{"formula": "1T-silicon ditelluride", "sg": "P-3m1", "xc": "r2SCAN+rVV10", "average volume per atom [Å³ per atom]": 27.9}
{"formula": "LiSbS2", "sg": "Fdd2", "xc": "r2SCAN+rVV10, averaged at 300 K", "average hole effective mass [m_0]": 0.15}